Calculated properties

According to transition-state theory on optB88-vdW//r2SCAN+rVV10, the reaction Ru(tmm)(CO)3 → Ru(tmm)(CO)2* + CO (Ru(tmm)(CO)3 = tricarbonyl(trimethylenemethane)ruthenium) on NH2/NH-terminated amorphous Si3N4 (4.3 NH2/nm², 4.3 NH/nm²) (1.16 nm² periodic slab, gas held at 10 Pa) (remark: not checked against measurements; its edge-sharing tetrahedra may be unusually reactive; one patch of a glass that a learned potential made; the slab has a lower form) has an Arrhenius activation energy for desorption of the gaseous product at 250 °C of 0.18 eV and a log10[k_des(product) (s⁻¹)] at 250 °C of 12.5.

According to transition-state theory on rev-vdW-DF2//r2SCAN+rVV10, the reaction OH* + AcOH → OAc* + H2O (AcOH = acetic acid) on methylated amorphous SiO2 (a model of SiOCH), with 2.8 Si-CH3 and 1.4 OH per nm² (1.45 nm² cell, gas at 10 Pa) (remark: not checked against measurements; a lower, reacted state exists; one patch of a glass that a learned potential made; the slab may have a lower form) has an Arrhenius activation energy for desorption of the gaseous product at 250 °C of 0.25 eV and a log10[k_des(product) (s⁻¹)] at 250 °C of 12.7.

At the transition-state theory on ωB97M-V//r2SCAN+rVV10 level, the reaction O-H* + Si3H8 → O-SiH(SiH3)2* + H2 on amorphous Al2O3 film surface with an areal OH density of 7.2/nm² (1.11 nm² periodic slab, gas held at 10 Pa) (remark: not checked against measurements; one patch of a glass that a learned potential made; other bonds change too; the slab has a lower form) shows an Arrhenius activation energy for desorption of the gaseous product at 250 °C of 0.04 eV and a log10[k_des(product) (s⁻¹)] at 250 °C of 12.8.

According to transition-state theory on HSE06-D3(BJ)//r2SCAN+rVV10, the reaction OH* + Si(nBu)(OH)3 → C4H11O3Si* + H2O (Si(nBu)(OH)3 = butyltrihydroxysilane) on amorphous HfO2 film surface with an areal OH density of 6.7/nm² (1.19 nm² periodic slab, gas held at 10 Pa) (remark: not checked against measurements; one patch of a glass that a learned potential made; with estimated vibrations) has an Arrhenius activation energy for desorption of the gaseous product at 250 °C of 0.92 eV and a log10[k_des(product) (s⁻¹)] at 250 °C of 7.7.

At the transition-state theory on optB88-vdW//r2SCAN+rVV10 level, the reaction O-H* + Ru(acac)2(CO)2 → O-Ru(acac)(CO)2* + Hacac (Ru(acac)2(CO)2 = bis(acetylacetonato)dicarbonylruthenium) on native oxide of tungsten, modeled as amorphous WO3 with 4.1 OH per nm² (1.46 nm² periodic slab, gas held at 10 Pa) (remark: not checked against measurements; one patch of a glass that a learned potential made) shows an Arrhenius activation energy for desorption of the gaseous product at 250 °C of 0.87 eV and a log10[k_des(product) (s⁻¹)] at 250 °C of 10.2.

According to transition-state theory on rev-vdW-DF2//r2SCAN+rVV10, the reaction Si-H* + RuCpEt(CO)2 → Si-RuEt(CO)2* + CpH (RuCpEt(CO)2 = dicarbonyl(cyclopentadienyl)(ethyl)ruthenium) on Si(100) (2×1) reconstructed surface with every dimer atom capped by one H (1.18 nm² periodic slab, gas held at 10 Pa) (remark: not checked against measurements) has an Arrhenius activation energy for desorption of the gaseous product at 250 °C of 0.51 eV and a log10[k_des(product) (s⁻¹)] at 250 °C of 12.8.

According to transition-state theory on optB88-vdW//r2SCAN+rVV10, the reaction O-H* + MoO2Cl2 → O-MoO2Cl* + HCl at a full inhibitor layer of bis(dimethylamino)dimethylsilane (bound by SiMe2(NMe2)2 + H* → SiC4H12N* + C2H7N; 2.3 per nm²), less one molecule per cell, on hydroxylated m-ZrO2(-111) with 4.5 bridging OH/nm² (1.33 nm² periodic slab, gas held at 10 Pa) (remark: not checked against measurements; with estimated vibrations) has an Arrhenius activation energy for desorption of the gaseous product at 400 °C of 0.36 eV and a log10[k_des(product) (s⁻¹)] at 400 °C of 12.5.

At the transition-state theory on r2SCAN+rVV10 level, the reaction [C4H9S]* + MoCl5 → Cl* + [C4H9S]MoCl4 at a full inhibitor layer of butanethiol (bound by BuSH + OH* → C4H9S* + H2O; 5.7 per nm²), less one molecule per cell, on wurtzite CoO(0001) with 5.7 bridging OH per nm² (a model of native cobalt oxide) (1.40 nm² periodic slab, gas held at 10 Pa) (remark: not checked against measurements; in the adsorbed product the ligand only bridges to the surface; other bonds change too; with estimated vibrations) shows an Arrhenius activation energy for desorption of the gaseous product at 400 °C of 1.16 eV, a log10 of the prefactor of desorption of the gaseous product in s⁻¹ at 400 °C of 19.2 and a log10[k_des(product) (s⁻¹)] at 400 °C of 10.6.

According to transition-state theory on ωB97M-V//r2SCAN+rVV10, the reaction Mo(cht)(CO)3 → Mo(cht)(CO)2* + CO (Mo(cht)(CO)3 = tricarbonyl(cycloheptatriene)molybdenum) on AlN(0001) with every outermost Al atom capped, 75% by NH2 and 25% by NH3 (1.00 nm² periodic slab, gas held at 10 Pa) (remark: not checked against measurements; the polar slab has an unscreened field) has an Arrhenius activation energy for desorption of the gaseous product at 250 °C of 0.13 eV and a log10[k_des(product) (s⁻¹)] at 250 °C of 12.4.

According to transition-state theory on rev-vdW-DF2//r2SCAN+rVV10, the reaction O-H* + WF6 → O-WF5* + HF on Cu2O(100) with 5.6 bridging OH per nm² (a model of copper's native oxide) (1.43 nm² cell, gas at 10 Pa) (remark: not checked against measurements) has an Arrhenius activation energy for desorption of the gaseous product at 250 °C of 0.44 eV and a log10[k_des(product) (s⁻¹)] at 250 °C of 11.3.

At the transition-state theory on ωB97M-V//r2SCAN+rVV10 level, the reaction Ru(dmbd)(CO)3 → Ru(dmbd)(CO)2* + CO (Ru(dmbd)(CO)3 = tricarbonyl(2,3-dimethylbutadiene)ruthenium) on amorphous Ta2O5 film surface with an areal OH density of 4.7/nm² (1.27 nm² periodic slab, gas held at 10 Pa) (remark: not checked against measurements; one patch of a glass that a learned potential made; other bonds change too; the slab has a lower form) shows an Arrhenius activation energy for desorption of the gaseous product at 250 °C of 0.19 eV and a log10[k_des(product) (s⁻¹)] at 250 °C of 12.3.

At the transition-state theory on HSE06-D3(BJ)//r2SCAN+rVV10 level, the reaction [C6H6N]* + Ti(NMe2)4 → NMe2* + [C6H6N]Ti(NMe2)3 (Ti(NMe2)4 = tetrakis(dimethylamido)titanium) at a full inhibitor layer of aniline (bound by aniline + OH* → C6H6N* + H2O; 2.7 per nm²), less one molecule per cell, on amorphous TiO2 film surface with an areal OH density of 4.1/nm² (1.46 nm² periodic slab, gas held at 10 Pa) (remark: not checked against measurements; one patch of a glass that a learned potential made; with estimated vibrations) shows an Arrhenius activation energy for desorption of the gaseous product at 250 °C of 1.25 eV and a log10[k_des(product) (s⁻¹)] at 250 °C of 8.2.

At the transition-state theory on optB88-vdW//r2SCAN+rVV10 level, the reaction N-H* + HfCl4 → N-HfCl3* + HCl on θ-TaN(0001), with a full layer of NH in the places of the next N (0.89 nm² periodic slab, gas held at 10 Pa) (remark: not checked against measurements; its electronic state is in doubt) shows an Arrhenius activation energy for desorption of the gaseous product at 250 °C of 0.38 eV and a log10[k_des(product) (s⁻¹)] at 250 °C of 10.7.